Calculated properties

AM05 run on orthorhombic CoCuSi₂ (Pmc2₁), (010) surface, thickness t = 16.9 Å finished: mean density of states in a window of roughly ±0.2 eV centred on EF = 0.428 states/eV per atom
r2SCAN+rVV10 run on hexagonal VSe (P6₃/mmc), (11-20) surface, thickness t = 3.6 Å (remark: not the ground state) finished: magnetic moment per atom = 1.49 μB per atom
r2SCAN run on bcc Fe (Im-3m), (110) surface, thickness t = 9.8 Å (remark: doubtful: it includes the strain energy of another functional's geometry) finished: surface energy = 2.44 J/m^2; vs observed: Fe (Im-3m): mean surface energy 1.95 J/m²
r2SCAN run on rhombohedral MgZnTe₂ (R3m), (11-20) surface, thickness t = 8.8 Å finished: mean nearest-neighbor separation = 2.647 Å, slab thickness between the outermost nuclei = 7.326 Å, shortest interatomic contact = 2.585 Å